Q: What does PBEsol ΔSCF on r²SCAN+rVV10 geometries give for an N atom (in C2H6NSn; bonded to 2 C and Sn) of the adsorbed product of the step O-H* + (O)2Sn(NMe2)2* → (O)3Sn(NMe2)* + HNMe2 (earlier: Sn(NMe2)4 binds at O-H and loses NMe2 as HNMe2, then the grafted group loses NMe2 as HNMe2 to another O-H) on OH-terminated amorphous SiO2 (4.1 OH nm⁻²) (coverage 0.69 per nm²) (remark: not checked against measurements; one small patch, and a learned potential made the glass; the surface is metastable, as it has a lower form; the product may have lower forms)?
A: The N 1s BE shift vs. N bonded to 2 C and Sn in Sn(NMe2)4(g) is 0.96 eV.

Q: What does PBEsol ΔSCF on r²SCAN+rVV10 geometries give for an N atom (bonded to 2 C and Al; accepting an H bond from N; one of 3 alike) of intact adsorbed Al(NMe2)3 on β-Si3N4(0001) with 6.0 NH2 and 6.0 NH per nm² (coverage 0.67 per nm²) (remark: not checked against measurements)?
A: The N 1s BE shift referenced to N with 2 C and one Al as bonded neighbours in Al(NMe2)3 vapour is -2.21 eV.

Q: What does r²SCAN ΔSCF on r²SCAN+rVV10 geometries give for an N atom (in C4H12NSi; bonded to 2 C and Si, and to Hf of the surface) of reacted SiMe2(NMe2)2 (split into C4H12NSi (on Hf and O) and C2H6N (on Hf)) on bare monoclinic HfO2(-111) (coverage 0.76 per nm²) (remark: not checked against measurements; other products may be lower)?
A: The N 1s XPS chemical shift vs. N bonded to 2 C and one Si in gas-phase BDMADMS is 0.96 eV, the N 1s core-level shift in the initial-state approximation, referenced to N bonded to 2 C and Si in gaseous Me2Si(NMe2)2 is 2.23 eV and the final-state screening contribution to the N 1s core-level shift vs N bound to 2 C and one Si in gaseous bis(dimethylamino)dimethylsilane is -1.27 eV.

Task: estimate the r²SCAN ΔSCF on r²SCAN+rVV10 geometries result for an N atom (bonded to H and 2 C, and to Mo of the surface) of intact adsorbed HNMe2 on adsorbate-free Mo(110) (coverage 0.89 per nm²) (remark: not checked against measurements).
Answer: core-level N 1s binding-energy shift (relative to N bonded to H and 2 C in gaseous HNMe2, after adding the adsorbate-free surface's work function) -0.15 eV, initial-state part of the N 1s shift (relative to N bonded to H and 2 C in gaseous HNMe2, after adding the adsorbate-free surface's work function) 2.82 eV and final-state (screening) part of the N 1s shift (relative to N bonded to H and 2 C in gaseous HNMe2, after adding the adsorbate-free surface's work function) -2.97 eV